Calculated properties

[r²SCAN] Nb2TiSiC4 (P3m1), neutral C vacancy (next to 4 Nb), 32-atom cell: density of states within about 0.4 eV of the Fermi level = 0.315 states/eV per atom
[optB88-vdW] HfZrN2 (P-6m2), C substituting for N, 25% C: density of states within about 0.4 eV of the Fermi level = 0.258 states/eV per atom
[GGA-PBEsol] orthorhombic Ba5Ga2Sb (Fmmm, #69), K substituting for Ba (K_Ba) (4-fold site), 1 out of 20: density of states within about 0.4 eV of the Fermi level = 0.951 states/eV per atom
[HSE] tetragonal Ir3PtAl4 (P4/mmm, #123) (remark: doubtful: it includes the strain energy of another functional's geometry): formation energy = -1.14 eV/atom
[SOGGA] tetragonal LaCo2P2 (P4/nmm, #129), (1 0 0)-oriented surface, 6.0 Å thin film: net magnetic moment = 0.15 μB/atom
[GGA-PBEsol] orthorhombic La4Ni3O8 (Fmmm, #69), Al substituting for Ni (Al_Ni) (site 1 of 2), 1 out of 6 (remark: doubtful): substitution energy = -2.70 eV
[DFT-LDA] K2In2IBr5 (P1) (remark: doubtful: it includes the strain energy of another functional's geometry): energy of mixing from KInI3 and KInBr3 in the R3 structure = 5.131 meV/atom
[r2SCAN+D4] Ag4Al (I4/m), (101) surface, 10.2 Å film (remark: doubtful): density of states within about 0.2 eV of the Fermi level = 0.324 states/eV per atom
[r2SCAN+rVV10] cubic Fe3As (Pm-3m, #221) (remark: doubtful): shear modulus (Hill average) = 68.88 GPa, Young's modulus (Hill average) = 180.9 GPa, elastic constant C11 = 217.6 GPa, elastic constant C12 = 132.8 GPa, elastic constant C44 = 95.41 GPa, orbital moment of the most magnetic element = 0.041 μB
[r²SCAN] Y2CdGe2 (P4/mbm), Zn substituting for Cd, 1 in 6: density of states within about 0.4 eV of the Fermi level = 0.271 states/eV per atom
[rVV10] monoclinic Mo2VSe5Te (Cm, #8), sheet, 2-layer slab: calculated band gap = 0.00 eV
[MACE-MPA-0 (machine-learned potential)] BaGa5 (P6/mmm), (11-20) surface, 9.1 Å film: surface energy = 0.46 J/m2
[GGA-PBEsol] rhombohedral Pt6Al5In3Si (R3, #146): calculated band gap = 0.00 eV
[GGA-PBEsol] hexagonal ZrNi3Ge2 (P6_3/mmc, #194), (10-10)-oriented surface, 3.4 Å thin film: work function = 4.54 eV
[MACE-MPA-0 (machine-learned potential)] tetragonal UOTe (P4/nmm, #129), S substituting for O (S_O), 1 out of 8: substitution energy = 4.00 eV
[PET-MAD-S 1.6 (machine-learned potential)] monoclinic Hf2PdNiSi4 (Pm, #6), Ge substituting for Si (Ge_Si) (site 4 of 4), 1 out of 16: substitution energy = 0.20 eV
[DFT-LDA] In2NP (P3m1), As substituting for N (site 1 of 3), 1 in 9 (remark: doubtful: it includes the strain energy of another functional's geometry): substitution energy = -0.21 eV
[MS0] monoclinic Ge7Si5 (Pm, #6): calculated widest gap near the Fermi level = 1.025 eV, calculated gap between filled and empty levels = 1.025 eV
[r2SCAN+rVV10] trigonal K2MgCoH6 (P-3m1, #164), (11-20)-oriented surface, 5.7 Å thin film: work function = 2.58 eV
[GGA-PBEsol] fluorite-type PtIn2, Sn substituting for Pt (Sn_Pt), x_Sn = 12.5%: density of states within about 0.4 eV of the Fermi level = 0.371 states/eV per atom
[SCC-DFTB (tight binding)] hcp Ag, (10-11)-oriented surface, 8.8 Å thin film: density of states within about 0.2 eV of the Fermi level = 0.332 states/eV per atom
[PET-OMAD-S (machine-learned potential)] tetragonal NbMoO4 (I-4m2, #119), (1 0 0)-oriented surface, 6.0 Å thin film: surface energy = 1.26 J/m2
[r²SCAN] vacancy-ordered double perovskite Rb2SnCl6 (Fm-3m, #225): highest zone-centre vibration of the computed cell = 308.0 cm⁻¹
[MACE-MPA-0 (machine-learned potential)] ZrPtGa2 (Pnma): lowest optical phonon at the zone centre (negative if imaginary) = 61.16 cm⁻¹